Calculated properties

According to r2SCAN+rVV10, a free-standing (-111) film of 6 cation layers cut from monoclinic (P21/c) HfO2 (bare, doped with 2 Y for Hf and 1 O vacancy per 44 Å² cell, dopants in the outermost cation layer) (remark: not checked against measurements) has an average ECN of Y of 5.45, an average nearest-neighbor bond length of Y of 2.253 Å, a mean Y Bader charge of 2.24 e, a closest Y···Y contact distance of 3.48 Å, a minimum distance r$_{min}$ from Y to the O vacancy site of 2.12 Å and an average change in bond vectors far from the dopants of 0.01 Å.